Simulation summary

compound, space group, functional, result
orthorhombic TiTaNi₂Si₄, Pmm2, DFT-r2SCAN, heat of formation -0.38 eV per atom
tetragonal zircon bismuth vanadium tetraoxide, -, DFT-PBEsol, elastic constant C44 35.54 GPa; Hill-averaged Poisson ratio 0.362; longitudinal acoustic velocity (polycrystalline average) 5.203 km s⁻¹; transverse elastic wave velocity in the polycrystal 2.423 km s⁻¹; elastic-constant Debye temperature TD 335.1 K